crystal & space group & case & method & remark & result \\
\hline
single Co adatom on a WSe$_{2}$ monolayer & - & - & r²SCAN+rVV10 & - & adatom–Se bond length (shortest) at the lowest-barrier diffusion transition state 2.45 angstrom; saddle-point height over the outermost atom of the clean surface, lowest-energy hopping path 1.83 angstrom; Bader charge at the saddle point for the most favorable hop 0.26 e; absolute value of the Hirshfeld-projected spin moment on the adatom, easiest-hop TS 2.50 μB \\
monoclinic arsenic(III) selenide & - & interstitial Si atom & HSE06 & - & nearest-neighbour Si–Se distance, charge state +2 2.28 angstrom; nearest-neighbour Si–Se distance, charge state 0 2.29 angstrom \\
hydroxylated α-Al2O3(0001), with 15.3 bridging OH per nm² & - & reaction O-H* + SiCl4 → O-SiCl3* + HCl (first ligand exchange), 1.37 nm² cell & transition-state theory on r²SCAN+rVV10 & this method missed its lab check on barriers & base-10 logarithm of the per-site rate (s⁻¹, per free site) of barrier crossing from the gas at 1 Torr and 100 °C -4.3; base-10 logarithm of the per-site rate (s⁻¹, per free site) of barrier crossing from the gas at 1 Torr and 200 °C -3.1; base-10 logarithm of the per-site rate (s⁻¹, per free site) of barrier crossing from the gas at 1 Torr and 300 °C -2.3; base-10 logarithm of the per-site rate (s⁻¹, per free site) of barrier crossing from the gas at 1 Torr and 400 °C -1.7; log k (base 10, s⁻¹) referenced to the adsorbed state, T = 100 °C 1.3; log k (base 10, s⁻¹) referenced to the adsorbed state, T = 200 °C 3.5 \\
bixbyite In2O3 & Ia-3 & Al on In's site next to interstitial H, charge +1, C1 symmetry, local vibrational mode: the highest of 4, mainly a stretch of O-H & HSE06 at r²SCAN's lattice & rough, as the stretch pulls hard on its neighbours & ν$_{harm}$ 3516 1/cm \\
gas-phase dissociative ionization e⁻ + Si(OH)(OMe)2 → Si(OMe)2⁺ + OH + 2 e⁻ & - & - & B2GP-PLYP-D3(BJ)//ωB97X-D3(BJ) & not checked against measurements & 0 K thermochemical limit for the reaction 11.80 eV \\
BuSH adsorbed on W(110), with half a layer of O in threefold hollows (2×1) & - & coverage 0.88 per nm², intact & r²SCAN+rVV10 & at best metastable, as a reacted form is lower in r2SCAN+rVV10 & deformation energy of the surface 0.21 eV; adsorbate strain energy (distortion/interaction analysis) 0.10 eV; interaction energy of the strained adsorbate and surface in the distortion/interaction analysis -1.73 eV; dispersion component of the adsorption energy from the nonlocal correlation functional -0.57 eV \\
gas-phase ligand exchange Ir(hfac)(CO)2 + AlH3 → IrH(CO)2 + AlH2(hfac) & - & hfac: hexafluoroacetylacetonate & transition-state theory with Eckart tunneling on r²SCAN-D4//ωB97X-D3(BJ) & not checked against measurements; overstated, as the saddle lies below the reactants; the pair may be trapped as a complex & log10 rate constant (cm3 molecule-1 s-1, 100 °C, high-P limit) -10.3; log10 rate constant (cm3 molecule-1 s-1, 200 °C, high-P limit) -10.9; log10 rate constant (cm3 molecule-1 s-1, 300 °C, high-P limit) -11.3; log10 rate constant (cm3 molecule-1 s-1, 400 °C, high-P limit) -11.6 \\
In-Zn-O in the amorphous phase (In:Zn at. ratio 1:5) & - & Zn atom (bonded to 4 O; 3.68 Å from the defect) at an O vacancy (charge 0; the missing O was bonded to 1 In and 4 Zn; nearest metals Zn at 1.7 Å, Zn at 1.7 Å, In at 2.3 Å, Zn at 2.3 Å and Zn at 2.4 Å) & r²SCAN & such values missed their lab check; a learned potential made the glass; it may ionize in a larger cell & C_Q (e²qQ/h) of ⁶⁷Zn -19.6 MHz; asymmetry η$_{Q}$ of the quadrupole coupling tensor 0.20 \\
the reaction Pt(CH3)2(cod)* → Pt(cyclo[CH2CH2CHCHCH2CHCHCH])(CH3)2* + H* on Si-terminated PtSi(011) (axes b < a < c) & - & cod: 1,5-cyclooctadiene & r²SCAN+rVV10//rev-vdW-DF2 & the same calculation in rev-vdW-DF2 missed its lab check; it probably has a faster way to split & intrinsic activation energy of the surface step, from the adsorbed reactant 1.46 eV; energy of the activated complex relative to the reactant in the gas phase -1.03 eV \\
Ru(0001), with a quarter layer of O in hcp hollows (2×2) & - & Cl atom (bonded to Ta, and to 2 Ru of the surface) of intact adsorbed TaCl5, coverage 0.99 per nm² & RPBE ΔSCF on r²SCAN+rVV10 geometries & not checked against measurements & ΔE$_{B}$(Cl 2p3/2) vs. TaCl$_{5}$(g) (Cl bound to Ta, 2.27 Å from its heavy neighbor) after adding the work function Φ of the adsorbate-free surface -2.22 eV \\
polar orthorhombic (Pca21) HfO2 with Mg on 3.12% of the cation sites and compensating vacancies on 1.56% of the O sites & - & clamped to the polar phase's (111) plane at -3% biaxial strain, in its own lowest orientation, one quasi-random Hf31MgO63 cell & r²SCAN & not checked against measurements & relative energy with respect to the ferroelectric Pca2_1 film 0.0 meV per formula unit \\
amorphous In-Zn oxide (In:Zn = 1:3) & - & O atom (bonded to 4 Zn; 3.86 Å from the defect) at an O vacancy (charge +2; the missing O was bonded to 2 In and 2 Zn; nearest metals In at 1.6 Å, Zn at 2.8 Å, In at 2.8 Å, Zn at 3.2 Å and Zn at 3.2 Å) & r²SCAN & not checked against measurements; a learned potential made the glass; includes a lasting rearrangement of the glass; without the cell's charged background, about 0.2 eV higher per unit of positive charge; with the core hole its sign may differ & initial-state O 1s core-level binding energy shift relative to the O average in the defect-free film 0.08 eV; initial-state contribution to the O 1s binding energy shift, referenced to the same atom with no defect present 0.34 eV \\
elemental silicon (Si) & Fd-3m & ordered alloy with indium at a site fraction x = 1/16 on the silicon sublattice, neutral Si15In cell of symmetry F-43m, in tension along [111], other stresses relaxed & HSE06 on r²SCAN geometries & not checked against measurements; a rough estimate, from a coarse k-mesh; earlier instabilities weren't tested & theoretical tensile strength (estimated at the strain of the r2SCAN stress peak) 19.5 GPa \\
amorphous InGaZnO$_{4}$ (quenching rate = 270 K/ps) with one O atom replaced by N & - & - & HSE06 & a learned potential made the glass; not checked against measurements, and a related check on crystals missed; a single hole may be bound too weakly & standard deviation over sites of the effective correlation energy U 0.54 eV \\
rutile stannic oxide & P4$_{2}$/mnm & interstitial Ru atom, with the pure elements as reservoirs & r²SCAN with HSE06 band edges & a lower state may be missing; an unsure finite-size correction; not checked against measurements & defect formation energy E^f for a mid-gap Fermi level 1.45 eV; favored charge state for the Fermi level at the gap center 3 e \\
the gas-phase dissociative ionization e⁻ + Sn(OAc) → Sn⁺ + OAc + 2 e⁻ & - & - & r²SCAN-D4//ωB97X-D3(BJ) & not checked against measurements & 0 K thermochemical limit for the reaction 11.09 eV \\
LiIr & P-6m2 & - & r²SCAN + SOC & not checked against measurements & areal ballistic conductance for transport normal to the (0001) plane 0.0984 ×10¹⁵ S/m²; areal ballistic conductance for transport normal to the (10-10) plane 0.935 ×10¹⁵ S/m²; areal ballistic conductance for transport normal to the (11-20) plane 0.953 ×10¹⁵ S/m²; areal ballistic conductance for transport normal to the (10-11) plane 0.829 ×10¹⁵ S/m²; mean ballistic G/A, averaged over all planes 0.746 ×10¹⁵ S/m² \\
SiBrCl3 adsorbed on Si-terminated ZrSi2(021) (axes c < a < b) & - & - & r²SCAN+rVV10//rev-vdW-DF2 & the same calculation in rev-vdW-DF2 missed its lab check on binding energies & ΔG of adsorption at 200 °C and a pressure of 10 Pa, harmonic adsorbate model 0.84 eV; ΔG of adsorption at 300 °C and a pressure of 10 Pa, harmonic adsorbate model 1.09 eV; ΔG of adsorption at 400 °C and a pressure of 10 Pa, harmonic adsorbate model 1.33 eV \\
FeCl$_{2}$(H$_{2}$O)$_{4}$(aq) = FeCl$_{2}$(OH)(H$_{2}$O)⁻ + 2 H$_{2}$O + H⁺ & - & - & ωB97M-V/SMD//B3LYP-D4 with no outer waters and a literature proton hydration energy & this method missed its lab check; the method's mean absolute error on like measurements is 4.1 log units & −log K$_{a}$ at 25 °C 6.3; standard molar Gibbs energy of reaction at 25 °C 35.8 kJ/mol \\
polar Pca2₁ Hf$_{0.5}$Zr$_{0.5}$O$_{2}$ containing Gd on 6.25% of cation sites together with compensating O-site vacancies on 1.56% of O sites & - & (111) film at -1% biaxial strain, one quasi-random Hf15Zr15Gd2O63 cell, uniform polarization reversal through the tetragonal structure & LDA & the same calculation in r2SCAN+rVV10 missed its lab check; the tetragonal structure is distorted; real films switch at far lower fields & forward-switching intrinsic E$_{c}$, from the steepest gradient of the energy–polarization path 8.4 MV/cm; intrinsic switching field from the maximum slope of the energy path, backward 7.8 MV/cm \\
β-Si$_{3}$N$_{4}$(0001) slab with 6.0 NH$_{2}$ and 6.0 NH surface sites per nm² & - & reaction N-SiH3* + NH2 → N-SiH2* + NH3 (hydrogen abstraction by a radical; following N-H* + SiH3(NiPr2) → N-SiH3* + HNiPr2; the grafted Si is bonded to one NH of the surface), 1.50 nm² cell & HSE06-D3(BJ)//r²SCAN+rVV10 with a CCSD(T) cluster correction & not checked against measurements & forward barrier from the adsorbed state 0.13 eV; E$_{TS}$ relative to the separated reactants 0.05 eV; E$_{a}$,rev (from adsorbed products) 1.04 eV; overall kinetic barrier (largest E$_{later}$ − E$_{earlier}$ over all pairs of states, counting desorption) 0.16 eV \\
shorted thin-film capacitor of wurtzite-structured GaN(0001) with N-terminated NbN(111) as top and bottom electrodes & - & 8 cation planes thick, rock-salt NbN strained to fit the film, abrupt single-domain model, at the interface that the polarization points toward & r²SCAN+rVV10 & not checked against measurements & interfacial Ga–N contact density (Ga in the film, N in the electrode) 11.4 per nm²; shortest distance from a film gallium atom to an electrode nitrogen atom 1.94 angstrom; average Ga(film)–N(electrode) bond length 1.94 angstrom \\
reaction Mo((CH3)3CN)2(HN(CH3)2)(N(CH3)2)(NH)* → Mo((CH3)3CN)2(N(CH3)2)(NH)* + HN(CH3)2* on Mo/N-terminated β-Mo2N(001) & - & - & harmonic transition-state theory on r²SCAN+rVV10//rev-vdW-DF2 & the same calculation in rev-vdW-DF2 missed its lab check on barriers; the program warned about an electronic state & common logarithm of the rate constant of the back reaction in s⁻¹ per site, at 300 °C and unit coverages -3.8 \\
hafnium zirconate (HfZrO$_{4}$) & Pc & Ga dopant on a Hf site, polar orthorhombic phase, Hf and Zr in alternate (001) planes, charge 0, spin 1/2, about C1 symmetry, nucleus: Hf with 7 O at 2.03 to 2.28 Å, 3.77 Å from the atom with the most spin & DD-PBE0 on HSE06 geometries & a lower, rearranged state exists & site spin magnetisation (Voronoi-cell integration) -0.001 electrons \\
the 180° domain wall on (11-20) in wurtzite CdSe & - & the armchair inversion boundary & r²SCAN+rVV10 & not checked against measurements & wall energy 125.9 mJ/m²; domain-wall migration barrier per unit area 93.1 mJ/m²; zero-barrier field for rigid domain-wall motion at 0 K 19 MV/cm; polarisation difference between the two domains separated by the wall 98.0 μC/cm2 \\
hydrogen-passivated silicon (001) 2×1 surface with one C neighbour in the top layer, at the nearest equivalent site not bonded to the reaction site & - & reaction H* + H* → H2(g) (recombinative desorption) at neighbouring atoms of two dimers in one row (Si-H and Si-H), 2.36 nm² cell & transition-state theory on RPBE//r²SCAN+rVV10 & r2SCAN+rVV10 missed its lab check on barriers & log₁₀ of the first-order rate constant for barrier crossing at 400 °C, in s⁻¹ -1.8; log₁₀ of the first-order rate constant for barrier crossing at 600 °C, in s⁻¹ 1.9; log₁₀ of the first-order rate constant for barrier crossing at 800 °C, in s⁻¹ 4.1; log₁₀ of the first-order rate constant for barrier crossing at 1000 °C, in s⁻¹ 5.7 \\
a shorted capacitor of polar (Pca21) ZrO2 (001) between Zr(0001) electrodes & - & 8 cation planes thick, hcp Zr strained to fit the film, abrupt single-domain model, polarization counted from cubic fluorite & LDA on r²SCAN+rVV10 geometries & the same calculation in r2SCAN+rVV10 missed its lab check; the electrode is strained by up to 6.2%; an electrode reconstructed; includes any change in the interface's bonding & n-type Schottky barrier for P away from the electrode relative to P toward it -0.21 eV \\
[Te(OH)$_{3}$(H$_{2}$O)$_{2}$]+ in water & - & distorted square pyramidal, singlet & ωB97M-V/SMD//B3LYP-D4 with no outer waters & - & lowest Te–hydroxide bond order (Wiberg) 0.75; highest WBI among the Te–OH bonds 0.77; Te–OH2 Wiberg bond index 0.14 \\
perovskite BaSnO3 & - & (110) film at 0% biaxial strain, space group Pm-3m & r²SCAN+rVV10 & not checked against measurements & ECN of Sn 6; greatest distance of any Sn atom from its ideal site 0.00 angstrom; greatest distance of any O atom from its ideal site 0.00 angstrom \\
R3m InGaZnO$_{4}$ with Si substituted for 6.25% of the Zn atoms (7.7×10²⁰ cm⁻³) & - & crystal with Ga and Zn in separate layers, periodic array of neutral dopants, at the undoped r2SCAN lattice, site symmetry m & r²SCAN & not checked against measurements & stress-free strain along c 0.321 %; strain normal to the c axis if the cell were allowed to relax 0.039 %; (Δa/a)/N$_{dopant}$ 1.74 Å3; calculated change in E$_{g}$ due only to the lattice strain from the dopants -0.020 eV \\
a-HfO$_{2}$ (6.7 OH/nm²) & - & reaction O-[C6H11]* + HfCp(NMe2)3 → O-Hf(C5H5)(NMe2)2* + [C6H11]NMe2 (HfCp(NMe2)3 = (cyclopentadienyl)tris(dimethylamido)hafnium) at a full inhibitor layer of 3-hexyne (bound by hexyne + H* → C6H11*; 2.5 per nm²), 1.19 nm² cell & rev-vdW-DF2//r²SCAN+rVV10 & not checked against measurements; a higher saddle may lie on the way; an unconfirmed saddle; one patch of a glass that a learned potential made & TS energy relative to separated reactants 1.79 eV; activation energy E$_{a}$ referenced to the adsorbed state 2.48 eV \\
isolated neutral Br–Pt atom pair & - & lowest electronic state found, relative to the separate atoms & scalar-relativistic ωB97M-V & not checked against measurements & interatomic potential at 0.8 Å 580.4 eV; interatomic potential at 0.9 Å 356.5 eV; interatomic potential at 1 Å 220.6 eV \\